compound & space group & case & lab value & functional & remark & result \\
\hline
monoclinic MgWO$_4$ & - & - & band gap = 4.06 eV (wolframite, direct, optical absorption) & LDA+U & - & computed maximum gap around the Fermi energy 3.152 eV; computed occupied-unoccupied gap 3.152 eV \\
La$_2$MnIr$_3$ & R$\bar{3}$m & platinum substituting for iridium (Pt$_{Ir}$), 1 in 12 & - & HSE06 & doubtful: it includes the strain energy of another functional's geometry & substitution energy -0.8 eV \\
NbRh(001) & Pmma & 4.8 Å film & - & r2SCAN & doubtful & electronic density of states near the Fermi level (within about 0.2 eV) 0.848 states/eV per atom \\
CaBiBS$_4$ & P$\bar{1}$ & - & - & vdW-DF-cx & - & computed maximum gap around the Fermi energy 1.291 eV; computed occupied-unoccupied gap 1.291 eV \\
body-centered cubic Ta & - & palladium substitutional (Pd$_{Ta}$), 1 in 32 & - & r2SCAN & doubtful & substitution energy -0.6 eV \\
CrMoF$_6$ & R$\bar{3}$ & neutral antisite molybdenum on the chromium sublattice (Mo$_{Cr}$), 32-atom cell & - & HSE06 & doubtful: the run may have ended in a false, metastable or unconverged electronic or spin state & computed maximum gap around the Fermi energy 2.164 eV; computed occupied-unoccupied gap 2.164 eV; net μ$_{spin}$ per cell 22 Bohr magnetons \\
Pb$_2$Sn$_2$SeTe$_3$(10$\bar{1}$0) & R$\bar{3}$m & 6.4 Å film & - & PBEsol & - & mean nearest-neighbour distance 2.916 Å; geometric slab thickness excluding atomic radii 6.592 Å; smallest interatomic separation 2.680 Å \\
A15 V3Pd & Pm-3n & Co substituting for V, 1 in 24 & - & r2SCAN & - & unit-cell edge length a 4.767 Å; average of the 14 shortest interatomic distances from the doping site 2.752 Å; change in average atomic volume -0.853 % \\
Sc$_6$Cu$_5$Zn(010) & Cmmm & 20.5 Å film & - & PBEsol & - & vacuum work function 3.6 eV \\
VNi$_5$ & C2/m & - & - & r2SCAN & - & unit-cell edge length a 7.897 Å; unit-cell edge length b 3.456 Å; lattice constant c 4.986 Å; theoretical density 8.889 g/cc; mean nearest-neighbour distance 2.449 Å; ∠(a, c) of the conventional cell 109.0 ° \\
Fr$_2$RbNbTe$_4$ & I$\bar{4}$2m & - & - & r2SCAN & - & harmonic average of the effective mass of holes over crystal directions 1.110 m_e \\
LaY$_3$PtCu$_3$ & Pmm2 & - & - & MACE-MPA-0 (machine-learned potential) & - & heat of formation -0.5 eV per atom \\
Al2BAs3 & Imm2 & (010) surface, 11.4 Å film & - & HSE12 & - & computed lowest direct bandgap 1.793 eV \\
SrNi$_2$Al$_9$ & P6/mmm & neutral aluminum vacancy (V$_{Al}$) (10-fold site), 24-atom cell & - & PBEsol & - & electronic density of states near the Fermi level (within about 0.4 eV) 0.295 states/eV per atom \\
Nb$_5$Te$_4$ & I4/m & lanthanum substituting for niobium (La$_{Nb}$) (12-fold site), 1 in 15 & - & PBEsol & - & substitution energy 1.3 eV \\
TaAlB & C2/c & gallium substituting for boron (Ga$_{B}$), 1 in 10 & - & PBEsol & - & substitution energy 2.8 eV \\